First-principles data

Ca<sub>3</sub>EuH<sub>2</sub>N<sub>2</sub> [C2/m]; r²SCAN (remark: the magnetic order is undecided); largest site-resolved magnetic moment 6.57 μ_B; magnetization 0.63 T; spin polarization ratio at the Fermi energy (absolute value) 99 %; E(lowest non-FM order) − E(FM) 3 meV per magnetic atom
CuFe<sub>4</sub>Li<sub>3</sub>O<sub>12</sub> [Immm]; r²SCAN; largest site-resolved magnetic moment 2.55 μ_B; magnetization 0.00 T; spin polarization ratio at the Fermi energy (absolute value) 0.0 %